Computed values

formula & space group & system & theory & remark & lattice thermal conductivity κL at 200 K [W/mK] & lattice thermal conductivity κL at 400 K [W/mK] & lattice thermal conductivity κL at 600 K [W/mK] \\
\hline
4H-carborundum & P6_3mc & Fe atom occupying a Si lattice site (FeSi), polytype 4H, site Si_h, defect charge q = 0, defect conc. 1E20/cm3, directional avg. & PBEsol (partly with r2SCAN force constants) + T-matrix and Boltzmann transport & the same calculation in r2SCAN missed its lab check; from a small supercell, whose images affect the defect strongly & 426 & 167 & 109 \\